Computed values

Task: estimate the LDA result for chalcopyrite magnesium silicon nitride (-3.6% biaxial strain in the (001) plane).
Answer: volume 10 Å³ per atom